Computed values

Crystal, Symmetry, System, Functional, Remark, Result
WInO3, Pm-3m, -, LDA, doubtful, "near-Fermi-level density of states (DOS, window half-width ≈ 0.4 eV) 0.241 states/eV per atom"
VMoS4, P-3m1, -, LDA, -, "near-Fermi-level density of states (DOS, window half-width ≈ 0.4 eV) 0.354 states/eV per atom; DOS spin polarization near EF -8.74 %; maximum local spin moment 0.511 μB"
Al3GaIn2As6, C2/m, -, PBE+D4, -, "near-Fermi-level density of states (DOS, window half-width ≈ 0.4 eV) 0.385 states/eV per atom"
VMgPBr, P4/mmm, -, PBE, doubtful, "near-Fermi-level density of states (DOS, window half-width ≈ 0.4 eV) 0.641 states/eV per atom"
NbTiBa2O6, P4/mmm, "neutral Vac(Ba) defect, 30-atom cell", PBEsol, "doubtful: the average over energy may be far from the value at the Fermi level itself, and can even change the other way", "near-Fermi-level density of states (DOS, window half-width ≈ 0.4 eV) 0.134 states/eV per atom"
ReW2TiS8, Pmm2, -, r2SCAN+D3(BJ), -, "near-Fermi-level density of states (DOS, window half-width ≈ 0.4 eV) 0.339 states/eV per atom"
BiRuAl2O6, R3, "Mn substituting for Al (site 2 of 2), 12.5% Mn", TPSS, doubtful, "near-Fermi-level density of states (DOS, window half-width ≈ 0.4 eV) 0.292 states/eV per atom; DOS spin polarization near EF -65.41 %"
Fe2P-type Pt2Ge, -, -, r2SCAN, -, "near-Fermi-level density of states (DOS, window half-width ≈ 0.4 eV) 0.223 states/eV per atom"